Relaxed structures from a DFT study of In on Cd's site at the Te core of the 30° Shockley partial in CdTe (F-43m)

They can include metastable forms and reference structures, such as a clean host or a free molecule. Learned potentials proposed many of the starting structures, and made any amorphous part.

The defect in the dipole's cell (Cd287InTe288, charge +1), relaxed in r2SCAN:
576
Lattice="24.8616 -22.7179 1.0841 23.4425 22.7179 -1.3517 0 0 18.5481" pbc="T T T"
Cd 33.176 11.861 -0.669
Te 30.517 10.881 -0.553
Cd 17.085 11.756 -0.551
Te 17.118 14.618 -0.55
Te 19.813 7.057 -0.486
Te 27.888 7.084 -0.455
Cd 30.544 8.055 -0.53
Te 22.476 10.844 -0.487
Cd 25.153 11.798 -0.49
Te 25.169 14.638 -0.466
Cd 19.81 15.554 -0.473
Cd 27.845 15.605 -0.51
Cd 27.961 4.253 -0.359
Cd 22.492 8.001 -0.447
Te 19.875 18.406 -0.392
Te 27.889 18.44 -0.426
Cd 22.57 19.372 -0.374
Te 30.878 -0.514 -0.132
Cd 25.523 0.467 -0.139
Cd 33.488 0.512 -0.133
Cd 17.478 0.412 -0.044
Te 20.362 -4.255 0.124
Cd 31.105 -3.353 0.107
Cd 23.025 -3.314 0.059
Te 36.619 -4.214 0.203
Te 17.765 -8.029 0.345
Cd 36.599 -7.098 0.324
Cd 15.043 -3.318 0.34
Cd 12.412 -7.11 0.603
Cd 39.328 -3.385 0.606
Te 9.731 -8.039 0.726
Te 12.393 -4.301 0.654
Cd 7.123 -3.296 0.835
Te 7.232 -0.458 0.948
Te 39.591 -0.506 0.907
Te 47.588 -0.5 0.853
Cd 44.942 0.47 0.915
Cd 4.591 0.501 1.08
Te 4.87 3.332 1.327
Cd 7.579 4.27 1.333
Cd 39.953 4.379 1.324
Te 7.65 7.113 1.442
Te 39.929 7.181 1.407
Cd 37.234 0.757 1.574
Te 13.15 3.166 1.642
Te 37.252 3.512 1.64
Cd 10.366 7.977 1.559
Cd 34.538 8.129 1.627
Te 34.532 10.94 1.641
Cd 13.069 11.785 1.644
Te 15.761 7.028 1.743
Cd 15.848 4.176 1.808
Te 31.902 7.113 1.785
Cd 18.446 7.977 1.825
Te 18.44 10.831 1.775
Te 26.504 10.864 1.828
Cd 21.124 11.774 1.828
Cd 29.174 11.829 1.771
Te 21.151 14.623 1.845
Te 29.179 14.66 1.802
Te 21.273 3.302 1.94
Cd 31.938 4.292 1.869
Te 23.862 7.079 1.878
Cd 26.532 8.029 1.862
Cd 23.834 15.579 1.856
Te 23.891 18.421 1.938
Cd 26.573 19.398 1.901
Te 29.313 3.289 1.967
Cd 23.942 4.242 1.971
In 13.577 0.336 2.073
Te 18.889 -0.493 2.249
Te 26.876 -0.492 2.19
Te 34.87 -0.506 2.199
Cd 21.534 0.478 2.176
Cd 29.525 0.464 2.172
Cd 24.399 -18.443 2.442
Te 24.386 -4.258 2.382
Te 32.496 -4.271 2.441
Cd 27.056 -3.326 2.373
Te 21.714 -19.42 2.514
Te 24.47 -15.607 2.529
Cd 27.156 -14.656 2.503
Te 27.176 -11.815 2.525
Cd 29.863 -10.887 2.541
Te 21.786 -8.029 2.542
Te 29.852 -8.038 2.496
Cd 24.459 -7.093 2.485
Cd 35.185 -3.375 2.486
Cd 19.033 -3.322 2.453
Cd 19.175 -14.614 2.622
Te 35.247 -11.877 2.625
Cd 21.824 -10.858 2.568
Cd 32.541 -7.133 2.552
Te 16.385 -4.289 2.628
Te 19.145 -11.795 2.665
Te 37.944 -8.06 2.657
Cd 16.423 -7.112 2.677
Cd 13.772 -10.856 2.847
Cd 40.641 -7.158 2.85
Te 13.753 -8.041 2.911
Te 40.696 -4.291 2.923
Cd 11.124 -3.355 3.002
Cd 43.41 -3.367 3.013
Cd 8.407 -7.087 3.055
Te 8.432 -4.26 3.139
Te 43.592 -0.518 3.222
Cd 40.983 0.515 3.231
Cd 8.548 0.571 3.225
Te 11.19 -0.506 3.346
Te 3.269 -0.477 3.393
Cd 0.618 0.481 3.448
Te 41.184 3.319 3.626
Te 8.954 3.354 3.657
Cd 38.59 8.118 3.739
Cd 11.709 4.18 3.91
Te 11.709 7.035 3.896
Te 35.904 7.213 3.936
Cd 35.857 4.418 3.972
Te 14.408 10.826 3.977
Cd 33.18 11.87 3.969
Cd 14.404 7.958 4.061
Cd 30.546 8.059 4.106
Te 30.521 10.885 4.084
Cd 17.092 11.765 4.09
Cd 25.158 11.804 4.148
Te 17.122 14.625 4.087
Cd 27.848 15.611 4.128
Te 17.238 3.298 4.174
Te 33.288 3.318 4.195
Te 19.823 7.079 4.158
Te 27.89 7.086 4.181
Cd 22.503 8.013 4.194
Te 22.48 10.854 4.15
Te 25.172 14.643 4.171
Cd 19.815 15.557 4.165
Te 19.876 18.408 4.245
Te 27.895 18.446 4.208
Te 25.309 3.297 4.301
Cd 19.918 4.24 4.255
Cd 27.962 4.255 4.277
Cd 22.572 19.372 4.264
Te 14.923 -0.464 4.521
Te 22.877 -0.481 4.506
Te 30.877 -0.511 4.507
Cd 25.53 0.47 4.5
Cd 33.487 0.513 4.506
Cd 17.595 0.502 4.564
Cd 28.405 -18.441 4.736
Te 28.424 -4.264 4.703
Cd 31.103 -3.35 4.744
Cd 23.037 -3.312 4.698
Te 25.711 -19.404 4.755
Cd 20.428 -18.432 4.84
Te 28.488 -15.599 4.819
Cd 25.833 -10.873 4.843
Te 25.809 -8.033 4.807
Cd 28.488 -7.108 4.807
Te 20.378 -4.262 4.772
Te 36.62 -4.215 4.839
Te 20.469 -15.604 4.933
Cd 31.184 -14.67 4.853
Cd 23.151 -14.648 4.852
Te 23.153 -11.814 4.885
Te 31.213 -11.819 4.863
Cd 33.914 -10.923 4.944
Te 33.917 -8.054 4.878
Cd 20.44 -7.091 4.865
Cd 15.016 -3.313 4.922
Cd 17.805 -10.861 4.995
Te 17.774 -8.041 4.989
Cd 36.598 -7.1 4.959
Te 15.123 -11.787 5.153
Cd 12.418 -7.094 5.249
Cd 39.329 -3.386 5.242
Te 12.387 -4.276 5.343
Te 9.737 -8.029 5.366
Cd 7.13 -3.289 5.475
Te 39.592 -0.507 5.543
Te 47.585 -0.501 5.49
Te 7.278 -0.451 5.566
Cd 44.939 0.47 5.551
Cd 4.626 0.498 5.708
Cd 12.507 0.343 5.886
Te 4.886 3.33 5.96
Cd 7.604 4.253 6.002
Cd 39.953 4.379 5.961
Te 39.929 7.181 6.044
Te 7.663 7.102 6.086
Cd 37.235 0.757 6.21
Te 13.049 3.184 6.207
Cd 10.382 7.958 6.24
Te 37.253 3.512 6.277
Cd 34.538 8.13 6.263
Te 34.534 10.941 6.277
Cd 13.065 11.792 6.283
Te 15.745 6.981 6.386
Te 31.902 7.114 6.422
Te 18.436 10.819 6.414
Cd 29.173 11.825 6.408
Te 29.173 14.655 6.439
Cd 15.767 4.098 6.47
Cd 31.938 4.293 6.506
Te 23.867 7.08 6.516
Cd 18.419 7.959 6.469
Cd 26.535 8.029 6.499
Te 26.504 10.863 6.465
Cd 21.118 11.769 6.468
Te 21.15 14.619 6.483
Cd 23.833 15.578 6.495
Cd 26.579 19.398 6.539
Te 21.284 3.301 6.589
Te 29.312 3.29 6.604
Cd 23.95 4.243 6.613
Te 23.894 18.421 6.575
Te 26.875 -0.492 6.831
Te 34.871 -0.506 6.836
Cd 21.526 0.472 6.811
Cd 29.524 0.465 6.812
Te 18.88 -0.477 6.889
Te 24.386 -4.255 7.026
Cd 27.057 -3.326 7.014
Cd 24.397 -18.443 7.079
Cd 27.155 -14.655 7.138
Te 29.852 -8.036 7.131
Cd 24.459 -7.091 7.124
Te 32.496 -4.269 7.076
Cd 35.186 -3.375 7.122
Cd 19 -3.31 7.069
Te 21.713 -19.419 7.15
Te 24.47 -15.607 7.165
Te 27.176 -11.813 7.161
Cd 21.825 -10.855 7.209
Cd 29.862 -10.885 7.177
Te 21.785 -8.026 7.186
Cd 32.54 -7.131 7.183
Te 16.354 -4.26 7.245
Cd 19.176 -14.616 7.262
Te 35.25 -11.887 7.272
Te 19.148 -11.797 7.307
Te 37.944 -8.054 7.294
Cd 16.419 -7.074 7.298
Cd 13.773 -10.85 7.482
Te 13.758 -8.036 7.549
Cd 40.641 -7.155 7.487
Te 40.696 -4.288 7.56
Cd 43.41 -3.366 7.649
Cd 8.399 -7.088 7.696
Cd 11.066 -3.233 7.674
Te 8.414 -4.269 7.781
Te 43.592 -0.517 7.86
Cd 8.632 0.439 7.906
Cd 40.982 0.515 7.868
Te 3.28 -0.476 8.014
Cd 0.628 0.48 8.077
Te 11.218 -0.499 8.162
Te 8.932 3.285 8.313
Te 41.184 3.318 8.263
Cd 38.59 8.12 8.375
Cd 11.696 4.048 8.549
Cd 35.857 4.417 8.608
Te 11.713 6.955 8.555
Te 35.904 7.213 8.572
Te 14.403 10.822 8.61
Cd 33.178 11.864 8.605
Cd 14.381 7.952 8.683
Cd 30.545 8.056 8.745
Te 30.519 10.882 8.721
Cd 17.087 11.762 8.725
Te 17.12 14.623 8.724
Te 17.211 3.235 8.805
Te 33.287 3.317 8.832
Te 19.818 7.062 8.789
Te 27.889 7.084 8.82
Cd 22.495 8.004 8.828
Te 22.479 10.847 8.787
Cd 25.155 11.8 8.785
Te 25.169 14.639 8.809
Cd 19.813 15.557 8.801
Cd 27.845 15.607 8.765
Te 27.889 18.441 8.849
Te 25.31 3.295 8.942
Cd 19.866 4.215 8.881
Cd 27.962 4.254 8.917
Te 19.877 18.408 8.881
Cd 22.572 19.374 8.899
Te 14.865 -0.549 8.963
Te 22.867 -0.48 9.147
Te 30.877 -0.514 9.145
Cd 25.522 0.467 9.139
Cd 33.487 0.512 9.142
Cd 17.451 0.381 9.224
Te 28.425 -4.266 9.342
Cd 23.018 -3.312 9.334
Te 25.713 -19.404 9.389
Cd 28.408 -18.444 9.365
Te 25.81 -8.034 9.445
Cd 28.49 -7.11 9.445
Te 20.355 -4.248 9.399
Cd 31.104 -3.354 9.383
Cd 20.428 -18.433 9.478
Te 28.488 -15.6 9.452
Cd 31.182 -14.667 9.483
Cd 23.153 -14.648 9.49
Te 23.155 -11.814 9.523
Te 31.213 -11.816 9.498
Cd 25.835 -10.873 9.482
Te 33.915 -8.042 9.513
Cd 20.429 -7.076 9.502
Te 36.62 -4.212 9.477
Te 20.471 -15.604 9.572
Cd 33.91 -10.907 9.573
Cd 17.8 -10.849 9.629
Te 17.763 -8.029 9.615
Cd 36.599 -7.097 9.598
Cd 15.039 -3.245 9.611
Te 15.122 -11.786 9.788
Cd 12.412 -7.087 9.884
Cd 39.329 -3.384 9.88
Te 9.735 -8.038 10.001
Te 12.4 -4.288 9.957
Cd 7.123 -3.287 10.118
Te 47.59 -0.498 10.121
Te 7.225 -0.453 10.23
Te 39.592 -0.505 10.18
Cd 44.944 0.471 10.187
Cd 4.588 0.503 10.354
Te 4.871 3.333 10.6
Cd 7.588 4.259 10.614
Cd 39.953 4.379 10.597
Te 7.656 7.108 10.717
Te 39.929 7.181 10.68
Cd 37.234 0.757 10.848
Cd 10.37 7.983 10.835
Te 13.124 3.181 10.9
Te 37.253 3.512 10.913
Cd 34.538 8.126 10.901
Te 34.531 10.936 10.915
Cd 13.069 11.79 10.919
Te 15.766 7.042 11.014
Te 18.444 10.838 11.049
Cd 29.172 11.827 11.044
Cd 15.78 4.181 11.065
Cd 31.938 4.29 11.144
Te 31.901 7.111 11.06
Cd 18.447 7.983 11.099
Cd 26.531 8.027 11.136
Te 26.503 10.862 11.102
Cd 21.127 11.778 11.103
Te 21.152 14.626 11.12
Te 29.176 14.657 11.076
Cd 23.835 15.581 11.131
Te 21.271 3.302 11.216
Te 29.313 3.288 11.242
Cd 23.937 4.241 11.246
Te 23.862 7.078 11.153
Te 23.889 18.423 11.212
Cd 26.572 19.399 11.175
Cd 13.598 0.314 11.268
Cd 29.521 0.463 11.448
Te 18.874 -0.485 11.532
Te 26.871 -0.493 11.469
Te 34.87 -0.507 11.473
Cd 21.515 0.476 11.452
Cd 27.051 -3.327 11.649
Cd 24.4 -18.443 11.714
Te 24.38 -4.255 11.658
Te 32.497 -4.273 11.716
Cd 19.009 -3.309 11.725
Te 21.714 -19.419 11.787
Te 24.473 -15.607 11.802
Cd 27.16 -14.658 11.775
Te 27.179 -11.815 11.799
Cd 21.822 -10.854 11.843
Cd 29.866 -10.889 11.816
Te 21.781 -8.024 11.817
Te 29.854 -8.039 11.77
Cd 24.455 -7.09 11.76
Cd 32.542 -7.136 11.827
Cd 35.185 -3.376 11.76
Cd 19.174 -14.611 11.897
Te 35.248 -11.869 11.899
Te 19.143 -11.791 11.941
Te 37.945 -8.055 11.931
Cd 16.418 -7.1 11.944
Te 16.37 -4.287 11.89
Cd 13.77 -10.857 12.12
Cd 40.642 -7.155 12.124
Te 13.752 -8.045 12.183
Te 40.697 -4.288 12.197
Cd 8.403 -7.085 12.326
Cd 43.412 -3.366 12.286
Cd 11.111 -3.29 12.298
Te 8.432 -4.265 12.414
Te 43.594 -0.517 12.495
Cd 8.567 0.538 12.527
Cd 40.984 0.515 12.505
Te 11.178 -0.481 12.576
Te 3.262 -0.476 12.666
Cd 0.614 0.482 12.72
Te 8.949 3.343 12.937
Te 41.184 3.318 12.9
Cd 38.591 8.116 13.012
Cd 11.712 4.184 13.139
Cd 35.857 4.416 13.246
Te 11.704 7.045 13.177
Te 35.904 7.212 13.21
Cd 33.177 11.865 13.241
Cd 14.398 7.961 13.325
Te 14.408 10.831 13.252
Te 17.216 3.286 13.422
Te 19.82 7.073 13.43
Cd 30.543 8.056 13.381
Te 22.479 10.851 13.425
Te 30.518 10.881 13.358
Cd 17.092 11.767 13.364
Cd 25.156 11.801 13.422
Te 17.122 14.627 13.362
Te 25.169 14.64 13.446
Cd 19.814 15.558 13.44
Cd 27.846 15.608 13.401
Te 33.288 3.316 13.47
Cd 19.888 4.229 13.52
Te 27.888 7.083 13.456
Cd 22.498 8.009 13.467
Te 19.876 18.409 13.52
Te 27.889 18.442 13.482
Cd 22.571 19.373 13.539
Te 25.305 3.295 13.575
Cd 27.959 4.252 13.552
Te 14.899 -0.501 13.788
Te 22.862 -0.48 13.786
Te 30.876 -0.513 13.781
Cd 17.521 0.478 13.842
Cd 25.517 0.467 13.776
Cd 33.486 0.512 13.78
Te 25.709 -19.403 14.028
Cd 28.403 -18.441 14.006
Te 20.366 -4.257 14.045
Te 28.423 -4.266 13.977
Cd 31.102 -3.352 14.018
Cd 23.026 -3.311 13.973
Cd 20.427 -18.432 14.113
Te 28.491 -15.599 14.092
Cd 31.19 -14.673 14.125
Cd 23.152 -14.648 14.124
Te 31.216 -11.822 14.139
Cd 25.834 -10.873 14.116
Te 25.808 -8.034 14.079
Cd 20.433 -7.085 14.14
Cd 28.487 -7.11 14.08
Te 36.62 -4.215 14.114
Te 20.47 -15.603 14.206
Te 23.153 -11.814 14.157
Cd 33.918 -10.927 14.223
Te 33.918 -8.057 14.154
Cd 36.598 -7.101 14.235
Cd 15.015 -3.284 14.191
Cd 17.801 -10.853 14.271
Te 17.766 -8.033 14.264
Te 15.123 -11.789 14.425
Cd 12.411 -7.097 14.515
Cd 39.329 -3.386 14.517
Te 9.732 -8.037 14.637
Te 12.39 -4.287 14.61
Cd 7.124 -3.294 14.739
Te 7.244 -0.458 14.849
Te 39.593 -0.506 14.817
Te 47.583 -0.5 14.765
Cd 44.938 0.47 14.827
Cd 4.604 0.501 14.989
Cd 12.456 0.296 15.067
Te 4.877 3.332 15.236
Cd 39.954 4.378 15.235
Cd 7.598 4.251 15.26
Te 39.93 7.18 15.318
Te 7.661 7.1 15.365
Cd 37.235 0.756 15.484
Te 13.04 3.152 15.451
Cd 10.384 7.947 15.522
Cd 34.538 8.128 15.537
Te 37.253 3.511 15.551
Te 34.532 10.939 15.551
Cd 13.064 11.789 15.558
Cd 15.743 4.091 15.703
Te 15.741 6.976 15.652
Te 31.902 7.113 15.696
Cd 18.415 7.954 15.736
Te 18.434 10.814 15.687
Te 26.503 10.86 15.739
Cd 21.116 11.766 15.741
Cd 29.171 11.825 15.681
Te 29.174 14.654 15.713
Cd 31.937 4.292 15.78
Te 23.863 7.076 15.79
Cd 26.532 8.026 15.773
Te 21.148 14.616 15.757
Cd 23.831 15.576 15.768
Cd 26.576 19.396 15.812
Te 21.274 3.298 15.854
Te 29.311 3.289 15.878
Cd 23.941 4.239 15.884
Te 23.891 18.419 15.85
Te 26.873 -0.494 16.103
Te 34.871 -0.507 16.109
Cd 21.507 0.47 16.091
Cd 29.523 0.464 16.084
Te 18.856 -0.48 16.17
Te 24.385 -4.257 16.296
Cd 19 -3.31 16.35
Cd 27.055 -3.327 16.286
Te 21.711 -19.419 16.424
Cd 24.396 -18.443 16.352
Te 24.469 -15.607 16.438
Cd 27.155 -14.656 16.41
Te 27.176 -11.814 16.434
Cd 29.862 -10.886 16.449
Te 29.852 -8.037 16.404
Cd 24.458 -7.092 16.397
Te 32.496 -4.271 16.35
Cd 35.186 -3.376 16.396
Cd 19.175 -14.615 16.534
Cd 21.825 -10.857 16.481
Te 21.784 -8.028 16.456
Cd 32.54 -7.132 16.457
Te 16.35 -4.259 16.52
Te 35.251 -11.896 16.554
Te 19.146 -11.796 16.58
Te 37.943 -8.057 16.57
Cd 16.415 -7.077 16.58
Cd 13.773 -10.857 16.754
Te 13.755 -8.044 16.816
Cd 40.64 -7.157 16.762
Te 40.695 -4.29 16.835
Cd 43.409 -3.367 16.924
Cd 11.064 -3.222 16.911
Cd 8.401 -7.089 16.964
Te 8.416 -4.268 17.049
Te 43.592 -0.518 17.135
Cd 40.982 0.514 17.143
Cd 8.634 0.419 17.16
Te 3.27 -0.479 17.298
Te 11.232 -0.489 17.421
Cd 0.619 0.48 17.356
Te 41.184 3.317 17.538
Te 8.911 3.27 17.587
Cd 38.59 8.119 17.649
Cd 11.665 4.02 17.746
Te 11.717 6.922 17.841
Te 35.904 7.214 17.847
Cd 35.857 4.418 17.882
Cd 14.383 7.939 17.949
Te 14.401 10.809 17.885
Te 17.204 3.239 18.061
Te 33.288 3.317 18.105
Cd 19.872 4.211 18.15
Te 25.307 3.294 18.213
Te 14.854 -0.563 18.334
Te 22.869 -0.483 18.416
Cd 28.403 -18.443 18.639
Te 28.426 -4.267 18.614
Te 25.709 -19.404 18.664
Te 28.483 -15.6 18.727
Te 25.81 -8.035 18.717
Cd 28.49 -7.111 18.718
Cd 20.427 -18.434 18.752
Te 20.471 -15.605 18.844
Cd 31.175 -14.664 18.753
Cd 23.153 -14.649 18.763
Te 23.155 -11.815 18.795
Te 31.211 -11.815 18.772
Cd 25.835 -10.874 18.754
Cd 33.908 -10.908 18.848
Te 33.914 -8.044 18.788
Cd 20.434 -7.084 18.776
Cd 17.801 -10.851 18.903
Te 15.122 -11.786 19.063
